Calculated properties

When Hf$_6$Al$_2$N [Fm$\bar{3}$m] is calculated with r2SCAN, the temperature coefficient of resistivity at 300 K is 0.36 % per K, the electrical resistivity at 77 K is 42 μΩ cm, the lowest 8 nm nanowire resistivity among the three axes at 300 K is 250 μΩ cm, the current-weighted electron mean free path at 300 K is 1.1 nm, the Drude momentum relaxation time at 300 K is 4.0 fs and the κ$_{el}$ at 300 K from the Wiedemann–Franz relation is 3.2 W/(m·K).
We ran r2SCAN on GaTaO4 [Cmmm] (at 600 K) and found that its cubic anharmonic force as a percentage of the harmonic force at classical thermal displacements is 19, its percent 4-phonon contribution to τ⁻¹ of heat-carrying phonons is 15 and its percent of lattice heat conduction due to interband phonon tunneling is 9.